Q: What does PBEsol on HSE06 geometries give for a pair made of interstitial Li and a Si-on-Hf substitution in monoclinic hafnia (space group P2<sub>1</sub>/c, No. 14) (charge state 0, total spin 1/2, approximate point group C1) (remark: this charge is never the stable one)?
A: The total spin population on the Hf atoms is 0.05 electrons, the total spin population on the Li atoms is 0.11 electrons, the total spin population on the O atoms is 0.34 electrons and the total spin population on the Si atoms is 0.50 electrons.